Computed values

HSE06 hybrid DFT predicts that BaVTeO₆ (P3̄1c) has a theoretical band gap of 3.17 eV.
r2SCAN meta-GGA gives Mn₂Fe₃Al₄ (P3̄1m) (NM calculation) a theoretical band gap of 0.00 eV.
r²SCAN+rVV10 predicts that KBaBiO₄ (P4/nmm) has an atomic volume of 17.1 Å3/atom.
the study of a defect (r²SCAN+rVV10, against HSE06's band edges) gives hydrogen in an interstitial position (Hᵢ) in cadmium(II) selenide (P3₂21) an E_f(H_i⁺, EF = E_VBM) of 0.53 eV and a formation energy of the defect with the Fermi level at mid-gap, under growth conditions that favour it of 1.15 eV.
r2SCAN meta-GGA gives Gd₄Bi₃(310) surface (I4̄3d) a r2SCAN energy change on adsorption of H₂ without dissociation of -0.20 eV.
HSE06 hybrid DFT gives dialuminum trisulfide (P3̄m1) a theoretical band gap of 1.96 eV. Measurements on Al2S3 (P61) find a band gap of 4.1 eV.
DFT (PBEsol) gives Sc₅Si₄(301) surface (Pnma) an E_vac − EF of 3.63 eV.
r2SCAN meta-GGA gives the (20-21) surface of ScNiAl (P-62m) (no spin) a surface energy σ of 1.69 J m⁻².
r2SCAN meta-GGA predicts that LuBiS₃ (Pnma) has a theoretical band gap of 2.07 eV.
r2SCAN meta-GGA predicts that Li₂AgSn (F4̄3m) has a net spin moment of 0.00 μB/atom.
the study of adsorption in HSE06 (starting from r²SCAN's structures) predicts that Cu₂GaAlTe₄(100) surface (I4̄) has an E_ads of CO (HSE06) of -0.87 eV.
r²SCAN+rVV10 predicts that Cs₃(SH)S (P2₁/c) has a heat of formation of -1.08 eV/atom.
r²SCAN+rVV10 predicts that KLaCuTe4 (P4/nmm) has a net spin moment of 0.00 μB/atom.
r²SCAN+rVV10 gives the (11-20) surface of α-Hg (R-3m) an E_vac − EF of 4.40 eV. In experiments on Hg (solid, R-3m), the work function is 4.49 eV (83 to 234 K, photoelectric threshold).
r²SCAN+U predicts that Ca2MnFeO5 (Pnma) has a heat of formation of -2.55 eV/atom.
r2SCAN meta-GGA gives AgCd₃ (P6̄m2) a bulk modulus of 68 GPa.